1. Ge3Si3N8 (R3), (10-10) in-plane biaxial strain of -1.6%: GGA-PBEsol calculated band gap 3.17 eV
2. B2NP (Cm), (001) in-plane biaxial strain of -1.5%: GGA-PBEsol mean electron effective mass 0.46 m_e